Calculated properties

[HSE06 hybrid DFT] ZrGa2-type TiAl2, cobalt at the aluminum position (Co_Al) (site 3 of 3), 1 out of 24: substitution energy = 1.29 eV